Simulation summary

crystal	case	theory	remark	result
gaseous Ni(Me-amd)2⁺	doublet, cation of: bis(N,N'-dimethylacetamidinato)nickel	ωB97X-D3(BJ)	-	zero-point energy correction 7.205 eV
m-zirconium(IV) oxide	La-Ga pair (La_Zr–Ga_Zr), charge -1, spin 1/2, about C1 symmetry, nucleus: O with 1 O at 2.12 Å and 3 Zr at 2.14 to 2.18 Å, with the most spin	DD-PBE0 on HSE06 geometries	this charge is never the stable one	a_iso(¹⁷O) -68.0 MHz; uniaxial hyperfine constant b of the oxygen-17 nucleus (A∥ = a + 2b) -81.3 MHz; ¹⁷O CQ -7.05 MHz; net unpaired spin inside the atomic Voronoi polyhedron 0.497 electrons